Simulation summary

Calculations on In3AlAs3Sb [Pmm2] (at 1 GPa) with LDA yield a mean atomic volume of 27.1 Å^3/atom. With SevenNet-0 (machine-learned potential), we obtain for monoclinic CsRbO<sub>2</sub>Cl [Cm] (remark: without LO-TO splitting) an ω<sub>max</sub>(Γ) of 1097 1/cm. With LDA, we obtain for trigonal ordered Sn<sub>0.5</sub>Ge<sub>0.5</sub>Pb<sub>2</sub> [P3m1] a D(E) averaged from about 0.4 eV below to about 0.4 eV above E<sub>F</sub> of 0.252 states/eV per atom. With LDA, we obtain for Fe2PtPd [P4/mmm] a calculated energy gap of 0.00 eV.